Simulation summary

HSE06 predicts that clinoenstatite (magnesium metasilicate) has a calculated band gap of 6.76 eV. Experimentally, MgSiO3 (enstatite, Pbca) has a band gap of 8.8 eV (300 K, normal-incidence specular reflectance). r2SCAN gives the (021) surface of Na2Ti2NbTe5 [Pmm2] a surface energy of 0.44 J/m². r2SCAN+rVV10 gives Sn$_5$Te$_4$ [#129] a density of 6.53 g/cm³, an energy above competing phases of 23 meV/atom, a cohesive energy of 3.27 eV/atom and a states at Fermi level of 0.22 per eV per atom. r2SCAN gives Co$_4$Ni$_4$Pt [#139] a largest atomic moment of 2.01 μB, a magnetisation of 1.23 T, a size of the spin polarisation at Fermi level of 70 % and a lead of parallel spins over the best other order of 102 meV per magnetic atom. r2SCAN+DMFT at 600 K with a fixed double counting gives CuGaNiS$_3$ [#20] (double counting: fixed, bands: r2scan, kelvin: 600) a magnetic ions' share of the states at the poorer edge of the gap by DMFT, taken as 0 if there is no gap or a wide band sets it of 0.00 %. r2SCAN+DMFT at 600 K with J = 0.2 eV and a fixed double counting gives La$_2$MnN$_4$ [#62] (j: 0.2, double counting: fixed, bands: r2scan, kelvin: 600) a magnetic ions' share of the states at the poorer edge of the gap by DMFT, taken as 0 if there is no gap or a wide band sets it of 0.00 %. r2SCAN+rVV10 gives Al$_2$CoSe$_4$ [#164] a density of 4.47 g/cm³ and a cohesive energy of 4.03 eV/atom. r2SCAN gives B$_3$C$_3$Li$_2$Na [#62] a shear modulus of 122 GPa and a Young's modulus of 288 GPa. r2SCAN+rVV10 gives AuP2 [C2/c] a density of 7.81 g/cm³, a cohesive energy of 3.71 eV/atom and a states at Fermi level of 0.388 per eV per atom. r2SCAN+rVV10 predicts that LaAg3Sb2 [P-6m2] has a calculated band gap of 0.00 eV. r2SCAN gives Co5Ge3 [C2/c] a largest atomic moment of 1.48 μB, a magnetisation of 0.00 T, a size of the spin polarisation at Fermi level of 0.00 % and a lead of parallel spins over the best other order of -21 meV per magnetic atom. r2SCAN+rVV10 gives BCoTe$_3$ [#4] a net magnetic moment of 0.00 μB per atom. r2SCAN predicts that RuOs3O8 [Immm] has a volume of 10.6 Å³ per atom. r2SCAN predicts that BaFe2GeSe6 [P4212] has a net magnetic moment of 0.00 μB per atom. derived from DFT (r2SCAN) gives GeK$_{10}$MgS$_{20}$Sc$_8$ [#3] a band gap of the r2SCAN run from which G0W0 starts of 1.33 eV. r2SCAN+rVV10 gives Co$_2$Sb$_4$Zn$_3$ [#14] a volume of 18.3 Å³ per atom. r2SCAN gives the (101) surface of Zr3Co2Pd2Sn3 [I-4m2] a surface energy of 1.74 J/m². r2SCAN+rVV10 gives F$_2$Mo$_5$O$_{14}$ [#8] a density of 4.75 g/cm³, an energy above competing phases of 24 meV/atom and a cohesive energy of 5.57 eV/atom. r2SCAN+U predicts that CuO$_6$V$_2$Zn [#12] has a largest atomic moment of 0.49 μB, a magnetisation of 0.00 T and a size of the spin polarisation at Fermi level of 0.00 %. r2SCAN+rVV10 gives BiW [#164] a net magnetic moment of 0.00 μB per atom. r2SCAN+U predicts that CoMoNi$_2$O$_6$ [#146] has a formation energy of -1.48 eV per atom. r2SCAN+rVV10 predicts that BS$_3$SeV [#12] (remark: the magnetic order is undecided) has a net magnetic moment of 0.23 μB per atom. r2SCAN+rVV10 gives O$_6$RuSi [#2] a density of 3.61 g/cm³, an energy above competing phases of 67 meV/atom and a cohesive energy of 5.14 eV/atom. r2SCAN predicts that BaSb$_2$V$_2$ [#25] has a density of 5.96 g/cm³, an energy above competing phases of 75 meV/atom, a cohesive energy of 3.88 eV/atom and a states at Fermi level of 0.43 per eV per atom.